DFT results

According to r2SCAN meta-GGA, the (100) surface of TiV2O6 (space group P42/mnm) has a work function of 5.57 eV.